hydroxylated β-Ga2O3(010) with 5.8 terminal and 5.8 bridging OH/nm², reaction O-SnMe3* + H2O → O-SnMe2(OH)* + CH4 (co-reactant's ligand exchange; following O-H* + SnMe4 → O-SnMe3* + CH4; the grafted Sn is bonded to one O of the surface), cell cross-section 1.37 nm² parallel to the surface by RPBE//r2SCAN+rVV10 (remark: r2SCAN+rVV10 missed its lab check on barriers) → activation energy from the adsorbed state 1.34 eV, apparent barrier referenced to separated reactants 1.19 eV, Eb,rev referenced to the adsorbed products 1.79 eV
hydroxylated wurtzite ZnO(0001), with 5.6 bridging OH per nm², reaction O-H* + Zn(acac)2 → O-Zn(acac)* + Hacac (first ligand exchange), 1.08 nm² cell by r2SCAN+rVV10 (remark: not checked against measurements; the polar slab has an unscreened field) → E(separated products) − E(separated reactants) -0.19 eV, E_rxn with the gaseous product still adsorbed, relative to the separated reactants -1.05 eV, energy needed to release the adsorbed product into the gas phase 0.87 eV
hydroxylated α-Al2O3(1-102) surface with 4.1 terminal and 4.1 bridging OH groups per nm², surface Al atom (bonded to 4 O, and to O of the adsorbate; 0.7 Å below the adsorbate-free surface's top heavy atom) beside intact adsorbed acetic acid, surface concentration Γ = 0.82 nm⁻² by r2SCAN ΔSCF on r2SCAN+rVV10 geometries (remark: its calibration, in a metal, may not carry over; a bond of the surface opens) → Al 2p3/2 binding energy (referenced to the vacuum level of the adsorbate-free surface, calibrated to one measured line) 79.73 eV
nitrided SiO2 film on the polar 4H-SiC surfaces, Si atom (bonded to 4 C at 1.79 to 1.96 Å; 1.8 Å from the defect's centre; 1.4 Å into the 4H-SiC from the interface at the C face (000-1) of 4H-SiC) at a C dangling bond (backed by three Si) (charge -1; 0.9 Å into the 4H-SiC from the interface at the C face (000-1) of 4H-SiC) in a stack by r2SCAN ΔSCF on HSE06 geometries (remark: atoms' shifts narrowly missed their lab check; one small model of the interface; the frozen core made Si's shifts 12% too large in test molecules) → Si 2p chemical shift relative to the same atom in the absence of the defect -0.94 eV
antiferrodistortive SrTiO3, Co substitutional on Ti, charge -1, spin 2, about C1 symmetry, nucleus: O with 1 Ti at 1.87 Å, 1 Co at 2.02 Å and 2 Sr at 2.66 to 2.67 Å, 2.02 Å from the atom with the most spin by r2SCAN on HSE06 geometries (remark: the ground state is unsure; some of the distortion may be the host's own) → ¹⁷O quadrupole coupling constant -1.67 MHz, spin density integrated over the atom's Voronoi cell 0.122 electrons
SiO2/Si(001), Si atom (bonded to 1 P at 2.29 Å and 3 Si at 2.33 to 2.36 Å; bonded to the added P; 2.5 Å into the Si from the interface) at a Si dangling bond (backed by two Si and one O) with P in place of the Si (charge 0; 1.1 Å into the Si from the interface) in a stack by HSE06 ΔSCF (remark: atoms' shifts narrowly missed their lab check; one small model of the interface; the frozen core made Si's shifts 12% too large in test molecules) → Si 2p chemical shift relative to the same atom in the absence of the defect 0.28 eV
loss of the CH3CH(CH2)CH3 ligand from Al(CH3CH(CH2)CH3)(CH2CHCH2)* to form Al(CH2CHCH2)* and CH3CH(CH2)CH3* on the Al-terminated (10-11) surface of Ni2Al3 by rev-vdW-DF2 (remark: this method missed its lab check) → activation energy (Ea) relative to the adsorbed reactant state 0.70 eV
the reaction MoO2F2* → MoO2F* + F* on Mo(110) precovered with 14.3 Al per nm², 1.12 nm² cell by rev-vdW-DF2 (remark: this method missed its lab check on clean surfaces' barriers; an adsorbed state may be short-lived; it may split as it lands) → activation energy (Ea) relative to the adsorbed reactant state 0.02 eV